DFT results

Calculations on the reaction Ru(CH2CHCHCH2)(CO)3(g) + 11 O3(g) → Ru(s) + 4 CO2(g) + 3 CO(g) + 11 O2(g) + 3 H2O(g) with ωB97M-V with measured sublimation enthalpies (remark: this method missed its lab check) yield an enthalpy of reaction at 298 K of -44.00 eV.
With r2SCAN+rVV10, we obtain for acetone adsorbed on Si0.5Ge0.5(100)-(2×1), with one H on each dimer atom (adsorbed as the whole molecule, 0.82 per square nanometre) (remark: one random arrangement of the alloy; at best metastable, as a reacted form is lower in r2SCAN+rVV10) a q_ads (Bader, net) of -0.03 e and a change in vacuum level on adsorption of -0.75 eV.
Calculations on a Zn atom (bonded to 5 O at 2.01 to 2.30 Å) in amorphous phase of In-Ga-Zn-O with 1:2:1 cation stoichiometry (melt-quench model no. 1, without defects) with HSE06 on r2SCAN geometries (remark: such values missed their lab check; a learned potential made the glass; the sign means little, as η is near 1) yield a C_Q(⁶⁷Zn) of -20.0 MHz.
With r2SCAN + harmonic transition-state theory, we obtain for a near-interface dangling-bond defect on a Si atom bonded to three O atoms, in SiO2 on (001) silicon (model 2) (2.6 Å into the amorphous SiO2 from interface 1, total charge +1, reaction: Si-H + H on an anion → bare Si + H2) (remark: one path at one site in one model; only H's modes are counted; no tunnelling; the same calculation in HSE06 missed its lab check) a ratio of reverse rate constants for H and D, k_r(H)/k_r(D), at 125 °C of 1.9 and a ratio of reverse rate constants for H and D, k_r(H)/k_r(D), at 400 °C of 1.8.
Calculations on the reaction [C5H13O2Si]* + Ru(dmbd)(CO)3 → [C5H13O2Si]Ru(dmbd)(CO)2* + CO (Ru(dmbd)(CO)3 = tricarbonyl(2,3-dimethylbutadiene)ruthenium) at a full inhibitor layer of trimethoxy(propyl)silane (bound by Si(nPr)(OMe)3 + H* → SiC5H13O2* + CH4O; 2.8 per nm²) on a-SiO2 with a surface OH coverage of 4.1 per nm² (1.45 nm² surface unit cell) with ωB97M-V//r2SCAN+rVV10 (remark: not checked against measurements; one patch of a glass that a learned potential made; the slab has a lower form) yield a transition-state energy relative to the separated reactants of 1.15 eV, an activation barrier from the adsorbed state of 1.81 eV, a reaction energy from the separated reactants to the adsorbed products of 0.99 eV and a reaction energy from the separated reactants to the separated products of 1.09 eV.
With transition-state theory on ωB97M-V//PBE0-D3(BJ), we obtain for the gas-phase reaction Ga(iPr)Cl2 → GaHCl2 + propene (remark: not checked against measurements) a log10 k∞ (s⁻¹) at 200 °C of -9.0, a log10 k∞ (s⁻¹) at 300 °C of -5.2 and a log10 k∞ (s⁻¹) at 400 °C of -2.4.
With PBEsol + Kubo-Greenwood, we obtain for N randomly substituted for C in CTa (Fm-3m) (5.8 defects per 100 lattice sites, i.e. 12% of the C sublattice, static lattice, directionally averaged) (remark: not checked against measurements) a residual (zero-temperature) resistivity of 12.5 micro-ohm cm and a residual resistivity per unit defect concentration of 2.2 μΩ cm per % of sites.
Calculations on a Ga atom (bonded to 4 O; 3.85 Å from the defect) at an O vacancy (charge +2; the missing O was bonded to 2 In and 1 Ga; nearest metals In at 2.1 Å, In at 2.3 Å, Ga at 2.7 Å, Ga at 3.3 Å and Ga at 3.9 Å) in low-density amorphous InGaZnO4 (4.75 g/cm³) with LAK on r2SCAN geometries (remark: such values missed their lab check; a learned potential made the glass) yield a ⁷¹Ga quadrupole coupling C_Q (eQV_zz/h) of -27.1 MHz.
With PBEsol, we obtain for a substitutional yttrium dopant in Cu (remark: this method missed its lab check) a relaxation volume of 15.6 Å3, a slope of the defect formation energy versus biaxial strain in the (111) plane (tensile positive) of -209 meV/% and a dE_f/dε (uniaxial stress ∥ [100], tensile ε > 0) of -28 meV/%.
With DD-RSH-CAM, we obtain for ruthenium replacing silicon in zinc-blende CSi (remark: less sure for a partly filled d or f shell) a trap level E_t − E_v (+/0) of 0.92 eV and a trap depth E_c − E_t (+/0) of 1.53 eV.
With RPBE, we obtain for Cd at the fcc Al Σ7 (321)[-111] symmetric tilt GB (1.19 nm² per solute atom) (remark: the same calculation in r2SCAN missed its lab check) a lowest segregation energy, referenced to a substitutional site in bulk Al (negative values favour segregation) of -0.41 eV.
Calculations on a surface O atom (bonded to 3 Zr, and to Hf of the adsorbate; 0.9 Å below the adsorbate-free surface's top heavy atom) beside the adsorbed product of the step O-H* + Hf(NMe2)4 → O-Hf(NMe2)3* + HNMe2 on hydroxylated monoclinic ZrO2(-111), with 4.5 bridging OH per nm² (coverage 0.75 per nm²) with r2SCAN on r2SCAN+rVV10 geometries (remark: the product may have lower forms) yield an O Bader charge (ground state) of -1.36 e and a net Bader charge of the core-ionized oxygen atom, core-hole charge included of -0.84 e.
With r2SCAN, we obtain for an O atom (bonded to 3 Ga; 3.66 Å from the defect) at interstitial H (charge -1; as H on metal; nearest metals Ga at 1.6 Å, Ga at 1.9 Å, Ga at 2.8 Å, Ga at 2.9 Å and Ga at 2.9 Å) in amorphous-phase Ga2O3 (remark: not checked against measurements; a learned potential made the glass; usually not the lowest form at this charge; without the cell's charged background, about 0.2 eV higher per unit of positive charge; with the core hole its sign may differ) an initial-state ΔBE(O 1s) vs. the O mean in the defect-free film of -0.16 eV and an O 1s BE shift (initial state only, same atom, defective minus pristine) of -0.05 eV.
Calculations on the gas-phase dissociation GaMe2(NHtBu) → GaMe(NHtBu) + CH3 with ωB97M-V//ωB97X-D3(BJ) (remark: not checked against measurements) yield a bond cleavage energy at 0 K of 3.27 eV.
With r2SCAN, we obtain for an O atom (bonded to 1 In and 2 Ga; 2.89 Å from the defect) at interstitial H (charge -1; as H on metal; nearest metals In at 1.7 Å, In at 2.0 Å, Ga at 3.2 Å, Ga at 3.5 Å and In at 3.5 Å) in amorphous In-Ga mixed oxide with a molar In-to-Ga ratio of 1:1 (remark: not checked against measurements; a learned potential made the glass; usually not the lowest form at this charge; includes a lasting rearrangement of the glass; without the cell's charged background, about 0.2 eV higher per unit of positive charge; with the core hole its sign may differ) an initial-state ΔBE(O 1s) vs. the O mean in the defect-free film of 0.23 eV and an O 1s BE shift (initial state only, same atom, defective minus pristine) of -0.05 eV.
Calculations on the MoP (21-33) twin boundary (WC type) with r2SCAN (remark: not checked against measurements) yield an excess energy of the grain boundary per unit area of 1.585 J/m2 and an excess volume per area, ΔV/A of 0.27 Å.
With ωB97M-V//ωB97X-D3(BJ), we obtain for gaseous ZrMeCl2 (name: dichloro(methyl)zirconium) (remark: not checked against measurements; a ground state's spin is unsure) an EA_ad of 1.09 eV and an anion vertical electron detachment energy (VEDE) of 1.14 eV.
With PBEsol, we obtain for the Σ3 [1-10] asymmetric tilt grain boundary joining the (55-1) and (117) planes in rocksalt TiN (remark: not checked against measurements; a lower structure may exist; the cut leaves faces that lie above the crystal's plain ones) a W_sep (work of separation) of 3.75 J/m2.
With r2SCAN+rVV10 + spin-orbit coupling, we obtain for an adatom of Pd on free-standing monolayer 2H-MoSe2 (remark: such values missed their lab check) a trap level E_t − E_v (0/-) of 2.17 eV, a trap depth E_c − E_t (0/-) of -0.71 eV and a vacuum-referenced (0/-1) charge transition level of -3.31 eV.
Calculations on an O atom (bonded to 3 In and 1 Zn; 3.23 Å from the defect) at interstitial H (charge -1; as H on metal; nearest metals In at 1.8 Å, Zn at 1.9 Å, In at 2.7 Å, Zn at 2.8 Å and Zn at 3.6 Å) in amorphous phase of In-Ga-Zn-O with 5:1:3 cation stoichiometry with HSE06 on r2SCAN geometries (remark: such values missed their lab check; a learned potential made the glass; usually not the lowest form at this charge) yield a ¹⁷O C_Q of 1.87 MHz.
Calculations on the step along [1-10] on the (110) surface of WSi2 (C11b structure, unreconstructed, one layer high, from the vicinal (1 1 -1) surface with terraces 7.8 Å wide, second lowest-energy edge termination in PBEsol at midway chemical potentials, whose least coordinated atom is Si with 5 neighbours, stoichiometric) with RPBE on rescaled PBEsol geometries (remark: the same calculation in r2SCAN+rVV10 missed its lab check; the unreconstructed terrace may be unstable against steps) yield a step formation energy E_step per unit cell along the step of 366 meV and a step energy per unit length of 79.8 meV/Å.
With PBEsol ΔSCF on r2SCAN+rVV10 geometries, we obtain for a C atom (bonded to 2 H, C and Ru) of intact adsorbed RuCpEt(CO)2 on amorphous Al2O3 surface at a coverage of 7.2 OH per nm² (areal coverage of 0.90 per square nanometer) (remark: its lab check passed, but had no case like this; one small patch, and a learned potential made the glass; the surface is metastable, as it has a lower form) a BE(C 1s) relative to E_vac of the surface prior to adsorption (single-line experimental calibration) of 289.37 eV.
With LDA, we obtain for wurtzite Al0.75Sc0.25N with oxygen substituted on 6.25% of anion sites and a compensating cation-vacancy concentration of 2.08% of cation sites ((0001)-oriented film at +2% biaxial strain, single Al35Sc12N45O3 special quasirandom structure) (remark: the same calculation in r2SCAN+rVV10 missed its lab check) an electronic dielectric constant in the basal plane of 5.04 and a high-frequency dielectric constant parallel to the c axis of 5.26.
With transition-state theory on rev-vdW-DF2//r2SCAN+rVV10, we obtain for the reaction N-H* + MoO2Cl2 → N-MoO2Cl* + HCl on AlN(0001) with θ(NH2) = 0.75 and θ(NH3) = 0.25 per top-layer Al atom (at a gas pressure of 10 Pa, in a 1.00 nm² simulation cell) (remark: this method missed its lab check on sticking probabilities; a higher saddle may lie on the way; a lower path may exist; includes a surface proton's move; other bonds change too; the adsorbed by-product has given its proton to another atom; the polar slab has an unscreened field; the saddle may be that of another motion) a lg(r_net / s⁻¹) per site, competing pathways excluded, T = 150 °C of -3.1, a lg(r_net / s⁻¹) per site, competing pathways excluded, T = 250 °C of -2.9, a lg(r_net / s⁻¹) per site, competing pathways excluded, T = 350 °C of -2.7 and a lg(r_net / s⁻¹) per site, competing pathways excluded, T = 450 °C of -2.6.